DFT results

Compound & System & Functional & Remark & Shortest In–As bond [Å] & Longest In–As bond [Å] & In–S bond length to the adsorbate [Å] \\
\hline
clean (110) surface of InAs & surface In atom (bonded to 3 As, and to S of the adsorbate; 0.2 Å below the adsorbate-free surface's top heavy atom) beside the adsorbed product of the step H2S → SH* + H* (H2S dissociates at a bond to H), θ = 0.64 nm⁻² & r²SCAN+rVV10 & the product may have lower forms & 2.62 & 2.75 & 2.43 \\